[r2SCAN] triclinic SrPt₅Sb [No. 2], v_Sb⁰, 42-atom supercell, referenced to the pure elements: formation enthalpy = 3.00 eV
[HSE12s] tetragonal MgZrGa₂ [No. 123]: density of states within about 0.4 eV of the Fermi energy = 0.271 states/eV per atom
[HISS] trigonal nickel(II) perrhenate [No. 164], 2D sheet, 1-layer slab: electron affinity χ = 4.27 eV
[r2SCAN+D4] MgCd3Te4 [Amm2], Bi substituting for Cd (site 1 of 2), 16.7% Bi: total spin moment per cell = 0.938 Bohr magnetons, maximum site-projected spin moment = 0.356 Bohr magnetons